r2SCAN run on Ge2Mg2Sr in I4/mmm, no. 139 finished: states at the Fermi level = 0.23 per eV per atom
r2SCAN run on Ga2Rh3V in P4/mmm, no. 123 finished: states at the Fermi level = 0.36 per eV per atom
r2SCAN run on Pt2Sb in C2/m, no. 12 finished: states at the Fermi level = 0.50 per eV per atom
r2SCAN run on La4IrZn in F-43m finished: states at the Fermi level = 0.70 per eV per atom
r2SCAN run on GaRh2Sr3 in Pnma, no. 62 finished: states at the Fermi level = 0.54 per eV per atom
r2SCAN run on Co3NiSc4 in P4/mmm, no. 123 finished: states at the Fermi level = 0.35 per eV per atom
r2SCAN run on CoPt2Zn in Cmmm, no. 65 finished: states at the Fermi level = 0.42 per eV per atom
r2SCAN run on FeB-type BHf finished: states at the Fermi level = 0.37 per eV per atom
r²SCAN+rVV10 run on Ba5Bi2Sb in Pbam finished: states at the Fermi level = 0.093 per eV per atom
r2SCAN run on YbMo2Al4 in I4/mmm finished: states at the Fermi level = 0.99 per eV per atom
r²SCAN+rVV10 run on BiCaGaIn in Pmmm, no. 47 finished: states at the Fermi level = 0.39 per eV per atom
r²SCAN+rVV10 run on TaNb2WTe8 in Imm2 finished: states at the Fermi level = 0.21 per eV per atom
r2SCAN run on LaPd4Te2 in P42/mnm finished: states at the Fermi level = 0.55 per eV per atom
r2SCAN run on Ga4Rh2ScY in Amm2, no. 38 finished: states at the Fermi level = 0.60 per eV per atom
r2SCAN run on VPd2Pt in P21/m finished: states at the Fermi level = 0.70 per eV per atom
r2SCAN run on Pt9VZr2 in P4/mmm, no. 123 finished: states at the Fermi level = 0.37 per eV per atom
r2SCAN run on La3Mn2Sn7 in Cmmm, no. 65 finished: states at the Fermi level = 0.43 per eV per atom
r2SCAN run on AgAlTi in Cmcm, no. 63 finished: states at the Fermi level = 0.39 per eV per atom
r2SCAN run on Ga2MgZr2 in P4/mbm, no. 127 finished: states at the Fermi level = 0.32 per eV per atom
r2SCAN run on MgZr4In in Cmmm finished: states at the Fermi level = 0.82 per eV per atom
r2SCAN run on BC3La3 in Cmcm, no. 63 finished: states at the Fermi level = 0.043 per eV per atom
r2SCAN run on AlAuPr in Pnma, no. 62 finished: states at the Fermi level = 0.75 per eV per atom
r2SCAN run on Ga2Mg2Pd3 in C2/m, no. 12 finished: states at the Fermi level = 0.27 per eV per atom
r2SCAN run on Al3Sr in P63/mmc, no. 194 finished: states at the Fermi level = 0.63 per eV per atom